| Compound | Space group | Theory | Density of states within about 0.2 eV of the Fermi level [states/eV per atom] | Spin polarisation near the Fermi level [%] | Largest spin moment on one atom [μB] |
|---|---|---|---|---|---|
| Ta5Fe | P4/mmm, no. 123 | r²SCAN | 0.823 | 6.84 | 1.578 |